Crystal & Space group & Theory & Remark & ΔH$_f$ [eV per atom] \\
\hline
ordered Ga$_{1.5}$Al$_{0.5}$PBi & Amm2, #38 & HSE06 & doubtful: it includes the strain energy of another functional's geometry & -0.2 \\
Mg7CdO8 & Pmmm & r2SCAN & - & -2.8 \\